formula, symmetry, case, theory, remark, result
"P42/nmc-phase Hf0.5Zr0.5O2 whose cation sites are 3.12% Be and whose O sites are 1.56% vacant, the vacancies compensating the dopant", -, "in-plane lattice fixed to the polar phase's (111) plane at +2% biaxial strain, most stable orientation of this phase, one Zr16Hf15BeO63 special quasirandom structure", r²SCAN+rVV10, "the tetragonal cell is distorted, and is tetragonal only on average", volume per cation site 33.74 Å³; mean in-plane stress (positive if tensile) 3.1 GPa
alpha-cristobalite SiO2 (101) surface carrying 4.9 × 10¹⁴ single silanols/cm², -, "band of the O-H stretch of OH bonded to Hf (the higher in wavenumber of 2 such; one mode per cell) at the reacting site after the step Hf-O-H* + SiCl4 → Hf-O-SiCl3* + HCl (earlier: HfCl4 binds at O-H and loses Cl as HCl, then H2O replaces the grafted group's Cl with OH, releasing HCl (three times)), computational cell 1.6 nm² in area", rev-vdW-DF2, the product may have lower forms, mean length of the stretching bonds 0.969 Å
β-trisilicon tetranitride, -, "Cr atom occupying a Si lattice site (CrSi), charge 0, spin 1, about Cs symmetry, nucleus: N with 2 Si at 1.71 to 1.72 Å and 1 Cr at 1.84 Å, 1.84 Å from the atom with the most spin, mean of 2 alike", r²SCAN on HSE06 geometries, in a test radical the isotropic part was over 25% off the all-electron value, isotropic ¹⁴N hyperfine coupling a -2.69 MHz; axial ¹⁴N hyperfine coupling b (A∥ = a + 2b) 1.02 MHz
"HfO2 in the polar orthorhombic phase (space group Pca2_1, No. 29) with uncompensated V_O on 6.25% of O sites", -, "stress-free Hf32O60 cell, monodomain, 1 = long axis, 3 = polarization direction with fluorite as the nonpolar reference", hybrid DFT (HSE06), not checked against measurements, elastic constant C44 98 GPa; elastic constant C55 91 GPa; elastic constant C66 134 GPa
a-InGaZnO4 at a low density of 4.75 g/cm³, -, "O atom (bonded to 1 In, 1 Ga and 1 Zn at 1.88 to 2.25 Å), quenched structure 3, no defects", DFT (r2SCAN), such values missed their lab check; a learned potential made the glass, quadrupole coupling C_Q of ¹⁷O 3.82 MHz; field-gradient asymmetry η 0.10
bcc-Mo(110)/C/bcc-Mo(110) with an interfacial C areal density of 3.6 nm⁻², -, "listed in order from bottom to top, close-packed rows aligned in plane", RPBE, the same calculation in r2SCAN missed its lab check; an idealized interface, work of separation (at the weakest cut) 4.72 J/m²
gas-phase reaction MoOCl3 + SiH4 → Mo(O)HCl2 + SiH3Cl, -, -, transition-state theory on PBE0-D3(BJ), not checked against measurements, log10 of the rate per molecule in s⁻¹ under 100 Pa of the co-reactant (200 °C) -2.7; log10 of the rate per molecule in s⁻¹ under 100 Pa of the co-reactant (300 °C) -1.8; log10 of the rate per molecule in s⁻¹ under 100 Pa of the co-reactant (400 °C) -1.2
gas-phase dissociative electron attachment e⁻ + GeH2MeCl → GeH2Me + Cl⁻, -, -, r²SCAN-D4//ωB97X-D3(BJ), not checked against measurements, thermochemical threshold energy at 0 K 0.62 eV
gaseous MoCl2(NCMe)2⁺, -, "quartet, cation of: bis(acetonitrile)dichloromolybdenum", ωB97X-D3(BJ), -, Hirshfeld charge on the Mo atom 0.68 e; Hirshfeld charge on each Cl atom -0.16 e; Hirshfeld charge on each acetonitrile ligand 0.32 e; Hirshfeld spin population on the Mo atom 2.50; Hirshfeld spin population on each Cl atom 0.14; Hirshfeld spin population on each acetonitrile ligand 0.11
F on O's site in amorphous In-Ga-Zn oxide (In:Ga:Zn = 1:1:4), -, "at an O site originally bonded to Ga at 1.85 Å, Ga at 1.85 Å, Zn at 1.92 Å", hybrid DFT (HSE06), a learned potential made the glass; not checked against measurements; one site in one model, "reaction energy of filling the O vacancy (negative if favourable) (from ½F2, charge 0 when empty and +1 when filled, Fermi level at the conduction band minimum) -4.40 eV; reaction energy of filling the O vacancy (negative if favourable) (from ½F2, charge +2 when empty and +1 when filled, Fermi level at the conduction band minimum) -4.69 eV"
orthorhombic rhodium monosilicide, Pnma, Rh vacancy (VRh), RPBE + dilute-defect thermodynamics, the same calculation in r2SCAN missed its lab check on diffusion in compounds, effective (Arrhenius) formation energy at 300 °C (stoichiometric crystal) 1.96 eV; effective (Arrhenius) formation energy at 300 °C (0.2 at.% excess Rh) 3.46 eV; effective (Arrhenius) formation energy at 300 °C (0.2 at.% excess Si) 0.62 eV
atomic O adsorbed on Ru(0001) precovered with 5.9 O per nm², -, 1.02 nm² cell, optB88-vdW//rev-vdW-DF2, the same calculation in rev-vdW-DF2 missed its lab check on clean surfaces, formation energy (against H2O(g) and H2(g)) 0.01 eV; change in adsorption energy from the clean surface (positive if weaker) 0.69 eV
cubic ordered In0.75Al0.25As, P-43m, "Mg interstitial (Mg_i), ordered alloy", hybrid DFT (HSE06), -, "distance from the Mg atom to its nearest neighbour, As (charge +2) 2.59 Å"
"amorphous mixed oxide of indium, gallium and zinc in the atomic proportions 2:3:1", -, "Ga atom (bonded to 5 O; 3.18 Å from the defect) at an O vacancy holding one H (charge +1; as H on metal; the missing O was bonded to 1 In and 2 Ga; nearest metals Ga at 2.0 Å, In at 2.0 Å, Ga at 2.4 Å, Ga at 3.5 Å and Zn at 3.5 Å)", DFT (r2SCAN), such values missed their lab check; a learned potential made the glass, quadrupole coupling C_Q of ⁷¹Ga -21.0 MHz; field-gradient asymmetry η 0.27
doubly charged C10H14N2O8 anion in the aqueous phase, -, "singlet, protonated at amine N ×2; ligand, in any protonation state: ethylenediaminetetraacetate", ωB97M-V/SMD//B3LYP-D4 with no outer waters, -, HOMO energy -9.796 eV; LUMO energy (may be a diffuse state) 0.983 eV; continuum solvation energy -875.7 kJ/mol; dipole moment (about the center of mass) 23.56 D
hexagonal aluminium nitride, P6_3mc, "(10-10) IDB*, stretched by 3% perpendicular to the plane, with the work term for that constant stress included", PBEsol on r²SCAN geometries, not checked against measurements, fault energy 209 mJ/m²